Calculated properties

Task: estimate the GGA-PBE result for HfTiN (space group Pmn21).
Answer: density 9.470 g/cm³, mean distance to the nearest neighbour 2.147 Å, lattice constant a 3.154 Å, lattice constant b 5.222 Å, lattice constant c 5.118 Å and mean distance from Hf to its 3 nearest neighbours 2.237 Å